Q: What does rev-vdW-DF2 give for Co<sub>2</sub>HfSi [P4/mmm] (-1% uniaxial strain along [110])?
A: The density of states N(E) averaged over approximately E<sub>F</sub> ± 0.2 eV is 0.657 states/eV per atom.

As measured, Fe3Al (Fm-3m) has a saturation moment per atom of 1.3 μB.
Q: What does r2SCAN meta-GGA give for triiron aluminide [Fm-3m]?
A: The magnetization M is 1.83 μ_B/atom.

Task: estimate the AM05 result for BeNaAs [F-43m] (remark: doubtful).
Answer: Voigt–Reuss–Hill shear modulus 50.00 GPa, VRH Young's modulus 120.3 GPa, Poisson's ratio (Hill) 0.204, longitudinal wave velocity of the polycrystalline aggregate 6.051 km s⁻¹, v<sub>t</sub> (polycrystal) 3.692 km s⁻¹ and Debye temperature (elastic) 480.4 K

Task: estimate the rev-vdW-DF2 result for zinc(II) oxide [P4/mmm] (-2% biaxial strain in the (001) plane).
Answer: E(ε) − E(0) 19.69 meV atom⁻¹ and average in-plane stress (tensile positive) -11.33 GPa